Computed values

NiAl3 in C2/m / vdW-DF2 (remark: doubtful: it relaxed to a cell whose proportions differ from the given one's by over 8%) / theoretical band gap: 0.0 eV [experiment: NiAl3 (Pnma): band gap = 0 eV (metallic, no gap)]
Mg2Zn3O5 in Imm2 / PBEsol+U / theoretical lowest direct bandgap: 2.307 eV [experiment: Zn0.6Mg0.4O (alloy, wurtzite, P63mc): optical gap = 4.35 eV (film, 298 K, approximate, excitonic absorption edge, barrier layers, optical transmittance)]